Calculations on a surface Ir atom (bonded to 9 Ir, and to F of the adsorbate; level with the adsorbate-free surface's top heavy atom; one of 2 alike) beside intact adsorbed TiF4 on bare Ir(111) slab (coverage 0.98 per nm²) with RPBE ΔSCF on r2SCAN+rVV10 geometries (remark: its lab check passed, but had no case like this) yield an Ir 4f7/2 core-level binding energy (CLBE, Fermi-level reference, aligned to one measured peak) of 60.68 eV and a ΔE$_B$(Ir 4f7/2) relative to the substrate line of -0.13 eV.